Computed values

When the (10-10) surface plane of Ca2IN (P63/mmc) (terminated by I (out of Ca2I), with 2 Ca (out of Ca2I) and 2 N beneath, from the bulk band edges) is calculated with r²SCAN, the electron affinity is 2.79 eV. When the (01-1) surface plane of Sn2H3CPO3Cl2 (P-1) (SnH-terminated, with Cl beneath, from the bulk band edges) is calculated with r²SCAN+rVV10, the electron affinity is 2.30 eV. We ran r²SCAN on the (100) surface plane of Au2BaO16S4 (C2/m) (terminated by 2 O, with S2O2 beneath, from the bulk band edges) and found that its electron affinity is 6.53 eV. We ran r²SCAN+rVV10 on the (33-1) surface of MgZn2Te3 (Cc) (ending in MgZn2Te3 over MgZn2Te3, from the bulk band edges) and found that its electron affinity is 3.45 eV. When the (0001) surface plane of BaMg2O8P2 (R-3) (terminated by a half layer of Ba, with O beneath, from the bulk band edges) is calculated with HSE, the electron affinity is -1.31 eV. We ran r²SCAN on the (110) surface plane of S5Y2Zr (Pnma) (S-terminated, with 2 S beneath, from the bulk band edges) and found that its electron affinity is 4.25 eV. We ran r²SCAN on the (20-1) surface plane of HfO4Zn2 (C2/m) (O-terminated, with Zn beneath, from the bulk band edges) and found that its electron affinity is 3.97 eV. When the (001) surface plane of CdHgMg2Se4 (I-42m) (terminated by Cd (out of HgCd), with 2 Se beneath, from the bulk band edges) is calculated with HSE, the electron affinity is 4.27 eV. When the (10-14) surface of GaAl3O6 (R-3) (ending in 4 O over GaAl3, from the bulk band edges) is calculated with HSE, the electron affinity is 1.10 eV. We ran HSE on the (100) surface plane of zavaritskite (bismuth oxide fluoride) (P4/nmm) (BiOF-terminated, with BiOF beneath, from the bulk band edges) and found that its electron affinity is 1.65 eV. We ran r²SCAN on the (10-10) surface of Y6ZnGe2S14 (P3) (ending in S over S and Y, from the bulk band edges) and found that its electron affinity is 3.77 eV. When the (001) surface plane of calcium tin oxide (Cmcm) (O-terminated, with Sn beneath, from the bulk band edges) is calculated with r²SCAN, the electron affinity is 4.39 eV. When the (11-20) surface of Ga3VO7 (R3m) (ending in GaO over O, from the bulk band edges) is calculated with r²SCAN, the electron affinity is 4.60 eV. When the (105) surface plane of Ag3AlGa2Se6 (I-4) (GaSe-terminated, with Se, AlSe, Ag, Se, Ag, GaSe, Se and AlSe beneath, from the bulk band edges) is calculated with HSE, the electron affinity is 4.48 eV. We ran r²SCAN on the (11-1) surface plane of AlC4LiN8Sr2 (C2/c) (terminated by 2 Sr, with N beneath, from the bulk band edges) and found that its electron affinity is 1.09 eV. We ran r²SCAN on the (100) surface plane of Cu4FeGe2S7 (C2) (CuS-terminated, with CuS and GeS beneath, from the bulk band edges) and found that its electron affinity is 4.64 eV. We ran r²SCAN+rVV10 on the (110) surface plane of AgP2S6V (P2/c) (terminated by a half layer of S, with S, Ag, P, a half layer of S and S beneath, from the bulk band edges) and found that its electron affinity is 5.53 eV. When the (10-2) surface plane of OS2Sm2 (P21/c) (S-terminated, with Sm beneath, from the bulk band edges) is calculated with r²SCAN (remark: 4f levels left out), the electron affinity is 2.91 eV. When the (102) surface plane of LaP3Si (P21/c) (terminated by 0.5 P (out of SiP), with La, P, SiP0.5 (out of SiP) and P beneath, from the bulk band edges) is calculated with r²SCAN, the electron affinity is 3.46 eV. When the (110) surface plane of F6SnSr (Fm-3m) (terminated by 2 F, with SrSnF2 beneath, from the bulk band edges) is calculated with r²SCAN, the electron affinity is 3.42 eV. We ran HSE on the (001) surface plane of Ca5N6Si2 (C2/m) (terminated by a half layer of Ca, with Si beneath, from the bulk band edges) (remark: The ionisation energy lies outside the usual range, so it may be wrong) and found that its electron affinity is -1.82 eV. When the (001) surface plane of H2I3O9Rb (P1) (terminated by HO (out of HO2), with O beneath, from the bulk band edges) is calculated with r²SCAN, the electron affinity is 3.47 eV. We ran r²SCAN on the (10-10) surface plane of barium metaantimonate (P-31m) (terminated by a half layer of BaO2, with Sb beneath, from the bulk band edges) and found that its electron affinity is 3.17 eV. When the (110) surface of Mg2AsN3 (Cmc21) (ending in N over MgAsN, from the bulk band edges) is calculated with HSE, the electron affinity is 2.32 eV.